Calculated properties

the aqueous [ZnF(H2O)5]⁺ ion (oct., spin mult. 1) was studied in ωB97M-V/SMD//B3LYP-D4 with no outer waters, where its highest occupied molecular orbital (HOMO) energy equals -11.360 eV, its orbital energy of the possibly diffuse LUMO equals 0.461 eV, its solvation energy ΔE_solv in implicit solvent equals -384.6 kJ/mol and its magnitude of the dipole moment with the center of mass as origin equals 11.50 D.